DFT results

## rutile SnO2 (P42/mnm), Zn on Sn's site next to Zn on Sn's site, charge -3, spin 1/2, about Cs symmetry, nucleus: Sn with 6 O at 2.01 to 2.10 Å, 3.69 Å from the atom with the most spin
HSE results
remark: the isotropic part lacks core polarization
a_iso(¹¹⁹Sn): 9.95 MHz
¹¹⁹Sn dipolar hyperfine coupling T (A∥ = a_iso + 2T): -0.46 MHz